Computed values

[r2SCAN+rVV10] α-cristobalite SiO2(101) with mixed OSiMe3/OH termination (2.4 and 2.4 nm⁻², respectively), etch step (*O)Si(CH3)3 + COF2(g) → (*O)SiF(CH3)2 + CH3(COF)(g) (COF2 replacing CH3), 1.63 nm^2 surface supercell: length of the Si–F bond formed in the reaction, in the product geometry = 1.60 angstrom